{"formula": "GeNb2N4", "sg": "P41212", "xc": "r2SCAN", "density [g/cm³]": 6.53, "cohesive energy [eV/atom]": 5.92, "states at Fermi level [per eV per atom]": 0.23}
{"formula": "ZnCo2Te4", "sg": "Fd-3m", "xc": "r2SCAN", "density [g/cm³]": 7.12, "energy above competing phases [meV/atom]": 71, "cohesive energy [eV/atom]": 3.05, "states at Fermi level [per eV per atom]": 0.26}
{"formula": "Li4AgAuSb2", "sg": "P-4m2", "xc": "r2SCAN", "density [g/cm³]": 6.70, "energy above competing phases [meV/atom]": 20, "cohesive energy [eV/atom]": 2.75, "states at Fermi level [per eV per atom]": 0.01}
{"formula": "As2SeS2", "sg": "C2/m", "xc": "r2SCAN+rVV10", "density [g/cm³]": 4.26, "energy above competing phases [meV/atom]": 47, "cohesive energy [eV/atom]": 3.12}